Simulation summary

According to DFT (r2SCAN), orthorhombic Na₃AlP₂ (Ibam) (for T = 300 K) has a frequency at 50% cumulative lattice thermal conductivity of 70 cm^-1 and a frequency at 90% cumulative lattice thermal conductivity of 260 cm^-1.
At the r²SCAN+rVV10 level, orthorhombic HgCd₂S₃ (Cmc2₁) (for T = 300 K) shows a frequency at 50% cumulative lattice thermal conductivity of 28 cm^-1 and a frequency at 90% cumulative lattice thermal conductivity of 101 cm^-1.
At the r²SCAN+U+rVV10 level, CrRhBr6 (C2) (at 300 K) shows a frequency at 50% cumulative lattice thermal conductivity of 40 cm^-1 and a frequency at 90% cumulative lattice thermal conductivity of 104 cm^-1.
At the DFT (r2SCAN) level, LaSF (P4/nmm) (at 300 K) shows a frequency at 50% cumulative lattice thermal conductivity of 67 cm^-1 and a frequency at 90% cumulative lattice thermal conductivity of 174 cm^-1.
According to r²SCAN+rVV10, hexagonal Ba₃Sr₃As₄P₂ (P-62m) (for T = 600 K) has a frequency at 50% cumulative lattice thermal conductivity of 44 cm^-1 and a frequency at 90% cumulative lattice thermal conductivity of 96 cm^-1.
At the r²SCAN+rVV10 level, tetragonal TlInSe2 (I4/mcm) (at 300 K) shows a frequency at 50% cumulative lattice thermal conductivity of 44 cm^-1 and a frequency at 90% cumulative lattice thermal conductivity of 123 cm^-1.
At the DFT (r2SCAN) level, orthorhombic CuMnZrS₄ (Imma) (for T = 300 K) shows a frequency at 50% cumulative lattice thermal conductivity of 42 cm^-1 and a frequency at 90% cumulative lattice thermal conductivity of 117 cm^-1.
According to DFT (r2SCAN), orthorhombic Nd₃GaO₆ (Cmc2₁) (for T = 300 K) has a frequency at 50% cumulative lattice thermal conductivity of 49 cm^-1 and a frequency at 90% cumulative lattice thermal conductivity of 134 cm^-1.
At the r²SCAN+rVV10 level, monoclinic MgGeO₃ (magnesium metagermanate) (P2₁/m) (for T = 600 K) shows a frequency at 50% cumulative lattice thermal conductivity of 108 cm^-1 and a frequency at 90% cumulative lattice thermal conductivity of 284 cm^-1.
According to DFT (r2SCAN), monoclinic Ba₂Y₂O₅ (C2/m) (for T = 600 K) has a frequency at 50% cumulative lattice thermal conductivity of 51 cm^-1 and a frequency at 90% cumulative lattice thermal conductivity of 202 cm^-1.
At the DFT (r2SCAN) level, α-germanium(IV) nitride (for T = 300 K) shows a frequency at 50% cumulative lattice thermal conductivity of 74 cm^-1 and a frequency at 90% cumulative lattice thermal conductivity of 188 cm^-1.
At the DFT (r2SCAN) level, orthorhombic RuTa₂O₇F (Cmmm) (for T = 600 K) shows a frequency at 50% cumulative lattice thermal conductivity of 96 cm^-1 and a frequency at 90% cumulative lattice thermal conductivity of 320 cm^-1.